gas-phase dissociative ionization e⁻ + Ta(OEt)5 → Ta(OEt)4⁺ + OEt + 2 e⁻ by r2SCAN-D4//ωB97X-D3(BJ) (remark: not checked against measurements; a structure keeps a stray imaginary mode) → thermochemical threshold energy at 0 K 8.60 eV